Simulation summary

We ran r²SCAN+U on Ca1 Cu3 Mn3 O12 Ru1 [#148] and found that its logarithmic derivative of the magnetic moment with respect to volume is 1.11 and its B is 202 GPa.
When C1 Dy2 Fe2 Si2 [#12] is calculated with r2SCAN (remark: With all its spins parallel, the crystal lies 37 meV per spin above this order in r2SCAN, which is far less than in the model. So its spins don't follow the model, and none of these values can be relied on), the avg. spin mag. moment per Fe (own + induced) is 1.33 μB.